A Cu-for-Au substitution (next to 4 Au and 8 Pd) in Au3 Pd4 Ti1 in C2/m (1/12 substitution) was studied in DFT (r2SCAN), where its substitution energy equals 0.15 eV.
Within hybrid DFT (HSE06), a Pd-for-Si substitution in fluorite-type cobalt disilicide (1/32 substitution) (remark: doubtful) is found to have a substitution energy of 1.59 eV.
A Li-for-Pd substitution (site 1 of 3) in Ag4 Pd5 Pt1 in P4/mmm (1/20 substitution) was studied in DFT (PBEsol), where its substitution energy equals -0.92 eV.
Cd substituting for Hg (site 5 of 5) in Hg5Zn2Se2Te5 in Cm (1 in 15) was studied in rMS-RPBEl (remark: doubtful: it includes the strain energy of another functional's geometry), where its substitution energy equals -0.43 eV.
Within MACE-MPA-0 (machine-learned potential), a Li-for-Nb substitution in Mg3 Nb6 O11 in P3̄m1 (1/12 substitution) is found to have a substitution energy of 0.13 eV.
Within DFT (r2SCAN), Ag substituting for Pd (site 1 of 3) in Pd2Au3Cu in C2/m (1 in 12) is found to have a substitution energy of -0.04 eV.
A Hg-for-In substitution (12-fold site) in Au2 In2 Sn3 in I4mm (1/10 substitution) was studied in PET-OMat-S (machine-learned potential) (remark: doubtful: it relaxed to a cell whose proportions differ from the given one's by over 8%), where its substitution energy equals 0.12 eV.
Within hybrid DFT (HSE06), a Sr-for-La substitution in Co1 In5 La1 in P4/mmm (1/4 substitution) (remark: doubtful) is found to have a substitution energy of 1.07 eV.
Within SevenNet-l3i5 (machine-learned potential), a Ga-for-Zn substitution (site 4 of 4) in Hg1 Se2 Zn1 in P3m1 (1/12 substitution) is found to have a substitution energy of 0.36 eV.
Within MACE-MPA-0 (machine-learned potential), a Cl-for-S substitution (site 2 of 6) in Ag1 Bi1 P2 S6 in P1̄ (1/24 substitution) is found to have a substitution energy of -0.40 eV.
Al substituting for Ge in FeGaGe in Fddd (1 in 12) was studied in hybrid DFT (HSE06) (remark: doubtful: it includes the strain energy of another functional's geometry), where its substitution energy equals -0.46 eV.
Within hybrid DFT (HSE06), a Sb-for-Te substitution in Ga2 Se1 Te2 in Cm (1/14 substitution) is found to have a substitution energy of 1.53 eV.
A Sb-for-As substitution in Th3P4-type Pa₃As₄ (1/16 substitution) was studied in DFT (PBEsol), where its substitution energy equals 1.16 eV.
Within DFT (PBEsol), an Ag-for-Hg substitution in Hg1 Mg1 Se2 in P2₁/m (1/8 substitution) is found to have a substitution energy of 0.72 eV.
Within N12, a Sb-for-Si substitution in Cu2 Ge1 La1 Si1 in I4mm (1/5 substitution) (remark: doubtful: it includes the strain energy of another functional's geometry) is found to have a substitution energy of 0.33 eV.
A Se-for-S substitution (4-fold site) in S3 Ti1 V1 in P2₁/m (1/18 substitution) was studied in r²SCAN+SOC (remark: doubtful: it includes the strain energy of another functional's geometry), where its substitution energy equals 0.59 eV.